DFT results

(0001)-oriented Sn<sub>2</sub>Ni<sub>3</sub>Au<sub>2</sub> surface [R-3m, #166], 13.5 Å slab by r2SCAN meta-GGA → mean NN distance 2.555 Å, distance between the top and bottom atomic planes of the slab 11.79 Å, minimum nearest-neighbour distance 2.496 Å
MoVPtSe<sub>6</sub> [Cm, #8], ultrathin sheet, 1L nanosheet by r2SCAN+rVV10 → mean NN distance 2.482 Å, vertical distance between the top and bottom atoms 3.599 Å, unit-cell parameter a 3.340 Å, length of lattice vector b 18.26 Å